Computed values

Q: What does GGA-PBEsol give for Li2O (Pnma) (remark: doubtful)?
A: The hole effective mass (harmonic mean over directions) is 1.504 m0.

Task: estimate the DFT-LDA result for C26H26S2 (P-1) (at 2 GPa).
Answer: hole effective mass (harmonic mean over directions) 1.383 m0

Task: estimate the DFT-LDA result for cubic YGaBr6 (Fm-3m, #225) (remark: doubtful).
Answer: hole effective mass (harmonic mean over directions) 1.211 m0

Q: What does DFT-LDA give for orthorhombic AuGaSe2 (Ibam, #72) (remark: doubtful)?
A: The hole effective mass (harmonic mean over directions) is 0.210 m0.

Q: What does r2SCAN+D3(BJ) give for hexagonal MoSe2 (P-6m2, #187) (at 1.5 GPa)?
A: The hole effective mass (harmonic mean over directions) is 1.173 m0 and the median energy of optical transitions is 3.915 eV.
Measurements on MoSe2 (phase not stated) find a hole mass of 0.67 m_e (monolayer, spin-resolved, lighter of two spin-split valence bands).

Q: What does rVV10 give for tetragonal BNH2 (P4_32_12, #96) (at 1 GPa)?
A: The hole effective mass (harmonic mean over directions) is 5.304 m0.

Q: What does GGA-PBEsol give for rhombohedral Bi2Se3 (R-3, #148) (remark: doubtful)?
A: The hole effective mass (harmonic mean over directions) is 0.198 m0.
Experimentally, Bi2Se3 (R-3m) has a hole mass of 0.12 m_e.

Task: estimate the AM05 result for orthorhombic In2Al3As3Sb2 (Imm2, #44) (+1.5% biaxial strain in the (001) plane).
Answer: hole effective mass (harmonic mean over directions) 0.116 m0

Task: estimate the rev-vdW-DF2 result for orthorhombic WS3 (Pbcn, #60) (at 1.5 GPa).
Answer: hole effective mass (harmonic mean over directions) 0.797 m0

Q: What does PBEsol+D3(BJ) give for orthorhombic LiCuAlGaSe4 (Aem2, #39) (remark: doubtful)?
A: The hole effective mass (harmonic mean over directions) is 0.607 m0.

Task: estimate the r²SCAN result for tetragonal MgPb2ZnS4 (I-4, #82) (remark: doubtful: the cell's symmetry or starting geometry may have kept it from a lower structure).
Answer: hole effective mass (harmonic mean over directions) 0.757 m0

Q: What does GGA-PBEsol give for moissanite-6H (SiC) (+3.6% shear strain between [11-20] and [1-100])?
A: The hole effective mass (harmonic mean over directions) is 0.655 m0, the energy difference ΔE with respect to the unstrained lattice is 7.925 meV/atom and the σ_shear is 6.767 GPa.
As measured, unstrained SiC (6H, P63mc) has a hole mass of 1 m_e (single overall value).

Task: estimate the r²SCAN result for triclinic ScInTeS5 (P1, #1).
Answer: hole effective mass (harmonic mean over directions) 1.433 m0

Task: estimate the TM result for rhombohedral NiO (R-3m, #166) (+1.5% uniaxial strain along [1-100]) (remark: doubtful).
Answer: hole effective mass (harmonic mean over directions) 0.902 m0
In the lab, unstrained NiO (rocksalt, Fm-3m) shows a hole mass of 6 m_e.

Task: estimate the DFT-LDA result for triclinic C6H5FN2 (P-1, #2) (remark: doubtful).
Answer: hole effective mass (harmonic mean over directions) 4.633 m0

Q: What does r²SCAN give for Be2BO3H (R-3c) (-1.5% biaxial strain in the (0001) plane)?
A: The hole effective mass (harmonic mean over directions) is 1.463 m0, the energy difference ΔE with respect to the unstrained lattice is 6.141 meV/atom and the average in-plane stress (σxx + σyy)/2 (tensile > 0) is -6.618 GPa.